Computed values

| compound | symmetry | system | functional | unit-cell edge length a [Å] | b [Å] | lattice parameter c [Å] | theoretical density [g/cm^3] | average nearest-neighbor distance ⟨d_NN⟩ [Å] | minimum distance from Fe to its nearest neighbors [Å] |
|---|---|---|---|---|---|---|---|---|---|
| C20H16Br4FeS8Se8 | P-1 | biaxially strained by -0.8% in the (010) plane | r2SCAN+D3(BJ) | 6.604 | 8.190 | 32.95 | 2.841 | 1.460 | 2.342 |